Simulation summary

[HSEsol] rhombohedral CdHgSeTe in R3m, No. 160, (112̄0) surface plane, 8.9 Å thin film: computed minimum direct band gap = 1.682 eV
[PBEsol] HfZr2N3 in I4/mmm, (001) surface, 20.4 Å film: D(E) averaged from about 0.2 eV below to about 0.2 eV above EF = 0.331 states/eV per atom
[PBE+D4] trigonal zinc silicon nitride (ZnSiN₂) in P3m1, No. 156, substitutional C on the N site (C_N) (next to 1 Si), sublattice concentration 1/18 (remark: doubtful: the moment doesn't fit the electron count, so bands are partly filled on this k-mesh): net spin magnetisation per cell = 0.778 μB, highest spin magnetic moment among all atomic sites = 0.169 μB
[HSE06] indium antimonide-I, (110) surface plane, 6.9 Å thin film: CBM depth below vacuum = 4.3 eV [measured: electron affinity = 4.59 eV (single crystal, (110) face, photoelectric threshold minus gap)]